Formula; Space group; Functional; Result
orthorhombic perovskite praseodymium indate(120) surface; -; r²SCAN+rVV10; surface energy γ 1.63 J/m²
Ca7Sn16TcO32; Cm; r2SCAN; cell volume per atom 15.2 A^3/atom